Computed values

According to r²SCAN, Pt6SnBi [P4/mmm, #123] has a zz component of the Sn electric-field-gradient tensor in its principal axis system of -3.53 ×10²¹ V/m², a Sn quadrupolar asymmetry parameter ηQ of 0.00, a zz component of the Bi electric-field-gradient tensor in its principal axis system of 11.4 ×10²¹ V/m², a Bi quadrupolar asymmetry parameter ηQ of 0.00, a magnitude of CQ(Bi) of 116 MHz and a highest pure quadrupole resonance frequency of bismuth of 19.3 MHz.
According to r²SCAN, BaCoAl4 [Pmma, #51] has a rigidity modulus of 42.8 GPa, an E-modulus of 103 GPa, a Poisson ratio of 0.20, a density ρ of 4.10 g cm⁻³, a bulk modulus of 55.9 GPa and a universal anisotropic index of 0.63.
At the r2SCAN+rVV10 level, K3HgI3 [R-3, #148] shows a minimum potassium–iodine bond distance d_min of 3.45 Å and a minimum potassium–mercury bond distance d_min of 3.79 Å.
At the r²SCAN level, PtAl3 [P21/m] shows an unscreened Drude ħω_p of 5.39 eV, a minimum principal-axis bare plasma energy ħω_p,min of 4.56 eV, a lowest volume plasmon energy Ep of 18.19 eV, a plasmonic figure of merit −ε′/ε″ at 633 nm of 0.16, an αs (opaque sample) of 38 % and a light transmittance τv of a 10 nm layer of 19 %.